At the r2SCAN meta-GGA level, Y on the vanadium site (12-fold site) in V₃B₂ [P4/mbm, #127] (substitution level 1/18) shows a density of states within about 0.4 eV of the Fermi energy of 0.461 states/eV per atom.
At the r2SCAN meta-GGA level, a neutral In vacancy (site 2 of 4) in In6NAs5 [Cm] (36-atom cell) shows a maximum atomic displacement in the host lattice of 0.653 Å.
At the MS0 level, InYO₃ [Pnma, #62] shows a harmonic mean of the directional hole effective masses of 1.113 m_e.
According to r2SCAN+SOC, the (11-20) surface of HgZn4Se2Te3 [R3m] (6.3 Å film) (remark: doubtful: it includes the strain energy of another functional's geometry) has a surface energy per unit area of 0.27 J m-2.
According to HLE16, C substituting for N (site 4 of 7) in Al2B5N7 [R3m] (3.57% C) (remark: doubtful) has a M_tot per cell of 0.191 μB and a maximum spin magnetic moment on a single atom of 0.035 μB.
According to HSE06 hybrid DFT, Mg₃S₂Se (010) [Immm, #71] (t_film = 10.6 Å) has an ionization potential (IP) of 5.66 eV.
According to HSE06 hybrid DFT, Ta₂SrO₆ (010) [C2/m, #12] (t_film = 3.9 Å) has a mean nearest-neighbour distance of 1.905 Å, a film thickness measured between the outermost atomic centers of 3.130 Å and a smallest interatomic separation of 1.798 Å.
According to HSE06 hybrid DFT, Cr on the Ge site in rhombohedral GeTe (Cr doping level: 3.7%) (remark: doubtful: the k-mesh, or the interpolation on it, may be too coarse) has a calculated largest E_g near the Fermi energy of 0.618 eV and a calculated highest occupied to lowest unoccupied eigenvalue gap of 0.618 eV. Experiment gives undoped GeTe (R3m) an optical gap of 0.8 eV (crystalline, approximate absorption edge, probably Burstein-shifted above the true gap).
At the r2SCAN meta-GGA level, ZrSc₂O (100) [Cmmm, #65] (t_film = 4.8 Å) shows a density of states within about 0.2 eV of the Fermi energy of 1.134 states/eV per atom.
According to r2SCAN meta-GGA, a neutral Si vacancy in Zr4GaSi [I422] (24-atom cell, from the pure elements) has an E_f of 3.57 eV.
At the MS-PBEl level, Ge substituting for Sn in Hf5SnSb2 [C2/c] (1 in 4) shows a density of states within about 0.4 eV of the Fermi energy of 0.674 states/eV per atom.
At the PET-OMat-S (machine-learned potential) level, a neutral N vacancy (next to 3 Hf, 1 Nb and 2 Ti) in Hf2TiNbN4 [I-4m2] (32-atom cell, from the pure elements) shows an E_f of 2.98 eV.